Simulation summary

gaseous AlCl3(PH3), name: trichloro(phosphine)aluminium by ωB97M-V//ωB97X-D3(BJ) -> share of the extra electron's orbital in the relaxed anion that lies outside the free atoms' occupied shells 12 %, root-mean-square radius of the extra electron's orbital in the relaxed anion 2.3 Å